First-principles data

According to HISS+SOC, ScZr2Ag3Al3 (space group Amm2, orthorhombic) has an atomic volume of 18.7 A^3/atom.

According to r²SCAN+D3(BJ), Ga4Se3S (space group P63mc, hexagonal) ([1-100] axis strained uniaxially by +1.2%) has an average electron effective mass of 0.17 mₑ.

At the optB86b-vdW level, Mn2S3 (space group R-3c, rhombohedral) shows an average DOS within approximately ±0.2 eV of the Fermi level of 0.573 states/eV per atom and a max. atomic spin moment m_s of 2.089 μ_B.

At the r²SCAN+D3(BJ) level, C4H5BrN2O (space group P-1, triclinic) (P = 2 GPa) shows a unit-cell parameter a of 6.207 angstrom, a b-axis length of 6.782 angstrom, a unit-cell edge length c of 6.818 angstrom, a density ρ of 2.345 g/cm^3, an average nearest-neighbor distance ⟨d_NN⟩ of 1.225 angstrom and a shortest bond length from H to its first coordination sphere of 1.006 angstrom.

According to PET-OMat-S (machine-learned potential), KGaBiH (space group P3m1, trigonal) has an enthalpy of formation of -0.24 eV per atom.

At the PBEsol level, CuVAl (space group I4mm) shows a density ρ of 6.019 g/cm^3, an average nearest-neighbor distance ⟨d_NN⟩ of 2.574 angstrom, a unit-cell parameter a of 2.701 angstrom, a unit-cell edge length c of 10.70 angstrom and an average distance from the Cu site to its 12 nearest neighbors of 2.621 angstrom.

At the SevenNet-l3i5 (machine-learned potential) level, Ag2Cu5 (space group I4/mmm, tetragonal) (starting from the Immm structure) shows an E − E(I4/mmm) of 0.00 meV/atom.

At the LDA level, C8H2Cl4O4 (space group C2/m, monoclinic) (P = 4.5 GPa) (remark: doubtful) shows a hole conductivity effective mass (directional harmonic mean) of 3.194 mₑ.